[HSE06, with r2SCAN's spin-orbit correction] IrZnSbS₂ (space group Pca2₁, no. 29), wavelength: 430, thickness: 500, diameter: 20, bias: 1.2, gap: HSE06, bands: semilocal: calculated energy gap of the photodiode's absorbing layer = 2.24 eV
[HSE06, with r2SCAN's spin-orbit correction] Pd₃P₄S₂ (space group P2₁/c, no. 14), wavelength: 630, thickness: 500, diameter: 5, bias: 0, gap: HSE06, bands: semilocal: calculated energy gap of the photodiode's absorbing layer = 1.64 eV
[HSE06, with r2SCAN's spin-orbit correction] InScNaKO₄ (space group R3m, no. 160), wavelength: 248, thickness: 2000, diameter: 50, bias: 3, gap: HSE06, bands: semilocal: calculated energy gap of the photodiode's absorbing layer = 4.22 eV
[HSE06, with r2SCAN's spin-orbit correction] ZnMgGe₂As₄ (space group I4̄, no. 82), wavelength: 670, thickness: 2500, diameter: 30, bias: 5, gap: HSE06, bands: semilocal: calculated energy gap of the photodiode's absorbing layer = 1.09 eV
[HSE06, with r2SCAN's spin-orbit correction] GaY₂SbO₇ (space group Imma, no. 74), wavelength: 248, thickness: 2000, diameter: 50, bias: 3, gap: HSE06, bands: semilocal: calculated energy gap of the photodiode's absorbing layer = 4.35 eV
[HSE06, with r2SCAN's spin-orbit correction] Cd2B2O5 (space group P-1), wavelength: 248, thickness: 2000, diameter: 80, bias: 5, gap: HSE06, bands: semilocal: calculated energy gap of the photodiode's absorbing layer = 4.32 eV
[HSE06, with r2SCAN's spin-orbit correction] HgGa2SiAs4 (space group I-42m), wavelength: 940, thickness: 600, diameter: 5, bias: 1.2, gap: HSE06, bands: hse06: calculated energy gap of the photodiode's absorbing layer = 0.82 eV
[HSE06, with r2SCAN's spin-orbit correction] Al₂GaTlAs₄ (space group I4̄2m, no. 121), wavelength: 630, thickness: 600, diameter: 10, bias: 0.5, gap: HSE06, bands: semilocal: calculated energy gap of the photodiode's absorbing layer = 1.14 eV
[HSE06, with r2SCAN's spin-orbit correction] MoO3 (space group P2/c), wavelength: 355, thickness: 2000, diameter: 50, bias: 3, gap: HSE06, bands: semilocal: calculated energy gap of the photodiode's absorbing layer = 3.10 eV
[HSE06, with r2SCAN's spin-orbit correction] LiGaO₂ (lithium metagallate) (space group P2₁2₁2₁, no. 19), wavelength: 193, thickness: 1200, diameter: 40, bias: 3, gap: HSE06, bands: semilocal: calculated energy gap of the photodiode's absorbing layer = 5.06 eV
[HSE06, without spin-orbit coupling] AlLiSi₂N₄ (space group Pc, no. 7), wavelength: 193, thickness: 2000, diameter: 80, bias: 5, gap: HSE06, bands: semilocal: calculated energy gap of the photodiode's absorbing layer = 5.99 eV
[HSE06, with r2SCAN's spin-orbit correction] GaCdAsS (space group R3m, no. 160), wavelength: 530, thickness: 600, diameter: 10, bias: 0.5, gap: HSE06, bands: semilocal: calculated energy gap of the photodiode's absorbing layer = 1.38 eV
[HSE06, with r2SCAN's spin-orbit correction] CsGa5Sb6 (space group Pnn2), wavelength: 670, thickness: 2000, diameter: 20, bias: 3, gap: HSE06, bands: semilocal: calculated energy gap of the photodiode's absorbing layer = 1.02 eV
[HSE06, with r2SCAN's spin-orbit correction] Ruddlesden–Popper Zr₂Ba₃O₇, wavelength: 193, thickness: 2000, diameter: 80, bias: 5, gap: HSE06, bands: semilocal: calculated energy gap of the photodiode's absorbing layer = 4.71 eV
[HSE06, with r2SCAN's spin-orbit correction] SnGeO3 (space group R-3): calculated energy gap of the photodiode's absorbing layer = 2.59 eV
[HSE06, with r2SCAN's spin-orbit correction] GaIn₂ScCa₂O₈ (space group Cm, no. 8): calculated energy gap of the photodiode's absorbing layer = 3.27 eV